formula	space group	case	method	remark	result
intermetallic MnCuAl2	#123	-	DFT-LDA	without LO-TO splitting	highest Γ-point phonon frequency 381 cm^-1
ordered K0.5Na0.5TlSi	#99	-	LAK	doubtful: it includes the strain energy of another functional's geometry	formation energy per atom 0.33 eV atom⁻¹
intermetallic MgNbCu4	#216	using the MgZrCu4 cell parameters	DFT-LDA	-	density of states N(E) averaged over approximately E_F ± 0.2 eV 0.879 states/eV per atom
BaFe2PAs	I4mm	+1.5% uniaxial strain along [100], other dimensions held	MS-PBEl	-	density of states N(E) averaged over approximately E_F ± 0.2 eV 0.580 states/eV per atom; elastic strain energy 2.161 meV per atom; axial stress under uniaxial loading (tensile positive) 2.539 GPa
NbRuSi	I4mm	-	PET-OMat-S (machine-learned potential)	-	isotropic shear modulus μ (Hill approximation) 80.08 GPa; Hill Young's modulus E_H 212.5 GPa; second-order elastic constant C11 359.2 GPa; second-order elastic constant C12 128.5 GPa; second-order elastic constant C13 137.9 GPa; second-order elastic constant C33 313.9 GPa
ordered Sn0.2Ge0.4Si0.4	#8	-	HISS	-	theoretical band gap 0.80 eV
gold cobalt selenide (AuCoSe2)	#194	using the AuCoS2 cell parameters	PET-MAD-S 1.6 (machine-learned potential)	without LO-TO splitting	highest Γ-point phonon frequency 392 cm^-1
MgAs2O6	#12	-	r²SCAN	-	ε(0) 20.0